Computed values

Calculations on Na2AgTaO4 (P2/c) with DFT (r2SCAN) yield a net magnetic moment of 0.0 μB per atom.

Calculations on MoSe (P63/m) with hybrid DFT (HSE06) yield a calculated band gap of 0.0 eV.

Calculations on Ti2TaGe (P4/mmm) with isotropic Eliashberg theory in PBEsol yield a superconducting temperature by isotropic Eliashberg theory of 0.8 K.

Calculations on Sr(SCN)2 (C2/c) with r2SCAN, of the electrons alone, at long wavelengths yield a refractive index of 1.801 and a birefringence of 0.302.

Calculations on B2 ScRh (Pm-3m) with DFT (r2SCAN) yield a density of 7.42 g/cm³, an energy above competing phases of -132 meV/atom, a cohesive energy of 5.81 eV/atom and a states at Fermi level of 0.27 per eV per atom.

Calculations on Cs2Cu5Se4 (Cmcm) with r2SCAN+rVV10 yield a volume of 23 Å³ per atom.

Calculations on LaNiSi (P213) with a learned potential, Reuss's bound at 300 K, on a structure that the potential relaxed and DFT didn't yield a Reuss bulk modulus at 300 K by a learned potential of 94.1 GPa.

With r2SCAN+rVV10, we obtain for K2Mo5ReS6 (Pm) a volume of 21 Å³ per atom.